Computed values

We ran HSEsol on monoclinic Tl₅NdS₄ (C2/m, no. 12) and found that its formation enthalpy is -0.83 eV atom⁻¹.
When monoclinic Cu₂SiSe₃ (Cc, no. 9) (temperature: 600, bands: hse06, carriers: holes, doping: 19) is calculated with AMSET without the carriers' screening of phonons (r²SCAN's bands fitted to HSE06's, with spin-orbit coupling), the Seebeck coefficient calculated with AMSET at 600 K and a hole concentration of 10¹⁹ cm⁻³ is 422 uV/K, the maximum p-type power factor along the best axis at 600 K from AMSET is 50.0 μW/(cm K²) and the p-type power factor anisotropy at 600 K (AMSET, best-axis peak over worst-axis value at the same doping) is 3.4.